When near-interfacial V_O defect with one S atom added, a-HfO$_2$ on a-SiO$_2$ (1.2 Å from interface 1 on the amorphous HfO$_2$ side) is calculated with r2SCAN (remark: one site in one model; shallow levels aren't counted; the passivant doesn't stay bonded at the defect; the defect moves or rebonds away from this site; includes a wider rearrangement of the stack; a more oxidized form may be more stable), the q(E$_F$ = E$_{VBM}$), a-HfO$_2$ is 6 e and the equilibrium charge state at E$_F$ = E$_C$ in a-HfO$_2$ is 0.00 e.
When Al_Hf near the a-HfO$_2$/a-Al$_2$O$_3$ interface (distance to interface 2 = 1.1 Å, in a-HfO$_2$, O coordination number 6) is calculated with HISS (remark: one site in one model; shallow levels aren't counted; includes a wider rearrangement of the stack), the q(E$_F$ = E$_{VBM}$), a-HfO$_2$ is 1 e and the equilibrium charge state at E$_F$ = E$_C$ in a-HfO$_2$ is -1 e.